DFT results

1. Cl on O's site in amorphous In-Ga-Zn oxide (In:Ga:Zn = 5:1:6), at an O site originally bonded to Zn at 1.94 Å, Zn at 1.97 Å, Zn at 2.03 Å, In at 2.10 Å, Fermi level at the conduction band minimum, against ½Cl2 and ½O2: HISS (remark: a learned potential made the glass; not checked against measurements; one site in one model) formation energy of the defect in the +1 charge state 1.78 eV
2. O-vacancy defect near the interface of an amorphous HfO2 film on amorphous InGaZn4O7, a-HfO2 side, 5.5 Å from interface 2, site with 4 Hf nearest neighbors, Fermi level at the valence band maximum of a-InGaZn4O7, O2 molecule reference: hybrid DFT (HSE06) (remark: one site in one model; a nearby site is lower; a lower state of another sort isn't counted; not converged with the cell's size; a lower structure may be missing; not checked against measurements) formation energy, charge state +2 -1.84 eV
3. atomic Cu adsorbed on Al-terminated θ-CuAl2(001) precovered with 5.5 Cl per nm², simulation cell of 1.46 nm² in the surface plane: r2SCAN+rVV10//rev-vdW-DF2 (remark: the same calculation in rev-vdW-DF2 missed its lab check on clean surfaces; the surface itself rearranges; an adsorbed atom has sunk below the surface) formation energy with respect to Cu(s) 0.05 eV, adsorption energy relative to that on the clean surface (positive = destabilized) -0.35 eV
4. O_i defect in amorphous In-Zn oxide, cation ratio In:Zn = 5:1, at a site where it rests at charge 0 as a peroxide ion, with O bonded to In at 2.13 Å, In at 2.21 Å, and O bonded to In at 2.14 Å, In at 2.33 Å, In at 2.63 Å, Fermi level at the conduction band minimum, against ½O2: HSE06 (relaxed in HSE06) (remark: a learned potential made the glass; not checked against measurements, and a related check on crystals missed; one site in one model) formation energy of the defect in the 0 charge state 0.89 eV, formation energy of the defect in the -1 charge state 1.01 eV, formation energy of the defect in the -2 charge state 0.10 eV
5. fluorine substituting for oxygen in amorphous indium gallium oxide with In:Ga = 1:1, at an O site originally bonded to Ga at 1.82 Å, In at 2.03 Å, Ga at 2.11 Å, Fermi level at the conduction band minimum, against ½F2 and ½O2: HISS (remark: a learned potential made the glass; not checked against measurements; one site in one model; the ion has left its site, so it's more like an interstitial near a neutral vacancy; includes a lasting rearrangement of the glass) formation energy of the defect in the -1 charge state -0.34 eV
6. interstitial H near the interface of SiO2 on the polar faces of 4H-SiC, 1.2 Å into the amorphous SiO2 from interface 1, the Si face, (0001), of 4H-SiC against SiO2, bonded to 1 C at charge +2, bonded to 1 Si at charge -1, Fermi level at the VBM of 4H-SiC, against H2 molecules: DFT (r2SCAN) (remark: one site in one model; not checked against measurements) formation energy, charge state +1 -1.83 eV, formation energy, charge state 0 -0.64 eV
7. CH3NHCH2 adsorbed on W(110): optB88-vdW//rev-vdW-DF2 (remark: the same calculation in rev-vdW-DF2 missed its lab check) ΔE_form with CH4, NH3 and H2 gases as the energy reference 0.52 eV
8. interstitial O in amorphous In-Ga-Zn oxide (In:Ga:Zn = 1:2:1), at a site where it rests at charge 0 as a peroxide ion, with O bonded to Ga at 1.91 Å, Zn at 1.94 Å, and O bonded to Ga at 1.87 Å, Fermi level at the conduction band minimum, against ½O2: HISS (remark: a learned potential made the glass; not checked against measurements, and a related check on crystals missed; one site in one model) formation energy of the defect in the 0 charge state 0.85 eV, formation energy of the defect in the -2 charge state -2.22 eV
9. CH2CNCH adsorbed on the Al/Ir-terminated IrAl(110) surface: optB88-vdW//rev-vdW-DF2 (remark: the same calculation in rev-vdW-DF2 missed its lab check) ΔE_form with CH4, NH3 and H2 gases as the energy reference 4.19 eV
10. Ru(dmbd)(CO) adsorbed on Ru(0001), dmbd: 2,3-dimethylbutadiene: RPBE//rev-vdW-DF2 (remark: the same calculation in rev-vdW-DF2 missed its lab check) energy of formation from Ru(s), CH4(g), H2O(g) and H2(g) 8.22 eV
11. Ir(C2H4)Cp adsorbed on Ir(211): r2SCAN+rVV10//rev-vdW-DF2 (remark: the same calculation in rev-vdW-DF2 missed its lab check) E_form (ref. Ir(s), CH4(g), H2(g)) 5.41 eV
12. H_i near the a-HfO2/1L-WSe2 interface, 0.4 Å into the monolayer WSe2 from interface 1, bonded to 1 O at charge +1, bonded to 1 Hf at charge -1, Fermi level at the VBM of monolayer WSe2, against H2 molecules: HISS (remark: one site in one model; not checked against measurements) formation energy, charge state 0 2.05 eV
13. interstitial hydrogen near the interface between amorphous SiO2 and amorphous InGaZnO4 in model 2, on the a-SiO2 side, 5.0 Å from interface 2, bonds: 1 O at charge +1, 1 Si at charge -1, Fermi level at the valence band maximum of a-InGaZnO4, chemical potential from H2 molecules: hybrid DFT (HSE06) (remark: one site in one model; not checked against measurements) formation energy, charge state +1 -2.26 eV, formation energy, charge state 0 3.02 eV, formation energy, charge state -1 4.84 eV
14. interstitial O2 in a-InGaZnO with In:Ga:Zn = 3:1:2, adjacent to a void, where the charge 0 state is a triplet O2 molecule with no metal bound to either O, Fermi energy at the conduction band edge, relative to gaseous O2: DD-PBE0 (remark: a learned potential made the glass; not checked against measurements, and a related check on crystals missed; without dispersion; one site in one model; includes a lasting rearrangement of the glass) formation energy of the defect in the -2 charge state -0.99 eV
15. Ir(CO) adsorbed on Si-terminated IrSi(011) (axes b < a < c): optB88-vdW//rev-vdW-DF2 (remark: the same calculation in rev-vdW-DF2 missed its lab check) energy of formation from Ir(s), CH4(g), H2O(g) and H2(g) 1.35 eV
16. O_i in a-In-Ga-Zn-O (In:Ga:Zn = 2:1:1), site forming a peroxide in charge state 0, one O bonded to Ga (2.09 Å) and In (2.29 Å), the other to two In (2.18 and 2.19 Å), Fermi level at the CBM, relative to ½O2: DD-PBE0 (remark: a learned potential made the glass; not checked against measurements, and a related check on crystals missed; a single hole may be bound too weakly; one site in one model) formation energy of the defect in the -1 charge state -0.02 eV